At the DFT-r2SCAN level, Li2Ti3ReSi3 in Amm2, no. 38 shows a net spin moment of 0.0 Bohr magnetons per atom.
According to DFT-r2SCAN, NaH in P63/mmc, no. 194 has a net spin moment of 0.0 Bohr magnetons per atom.
At the DFT-PBE level, Tl2PtHfS4 in I4/mcm, no. 140 shows a net spin moment of 0.0 Bohr magnetons per atom.
At the r2SCAN+rVV10 level, In2Sb2Te3Se2 in R-3m, no. 166 shows a net spin moment of 0.0 Bohr magnetons per atom.
According to DFT-r2SCAN, CsCl-type TmCd in Pm-3m (remark: 4f moments left out) has a net spin moment of 0.0 Bohr magnetons per atom.
According to DFT-r2SCAN, ScNiOsH6 in F-43m has a net spin moment of 0.0 Bohr magnetons per atom.
According to r2SCAN+rVV10, BaAuTeF in P4/nmm, no. 129 has a net spin moment of 0.0 Bohr magnetons per atom.
According to DFT-r2SCAN, KZn4AsP2 in R-3m, no. 166 has a net spin moment of 0.0 Bohr magnetons per atom.
At the DFT-PBEsol level, CaPd3P in Pm-3m, no. 221 shows a net spin moment of 0.0 Bohr magnetons per atom.
According to r2SCANh, ordered K2Hf0.5Ti0.5O3 in Cm, no. 8 has a net spin moment of 0.0 Bohr magnetons per atom.
According to r2SCAN+rVV10, NaBi2InS4 in Imma has a net spin moment of 0.0 Bohr magnetons per atom.
At the DFT-PBEsol level, Sr2GeSe4 in Ama2, no. 40 shows a net spin moment of 0.0 Bohr magnetons per atom.